{"compound": "initially clean Mo(110) after adsorption of 10.7 H atoms per nm²", "system": "0.84 nm² surface cell", "method": "r2SCAN+rVV10", "remark": "from a provisional projection", "mean ICOHP of the intact back bonds to Mo before the modification (surface Mo bonded to 2 H of the added atoms) [eV]": -2.27, "mean ICOHP of the intact back bonds to Mo after the modification (surface Mo bonded to 2 H of the added atoms) [eV]": -2.10}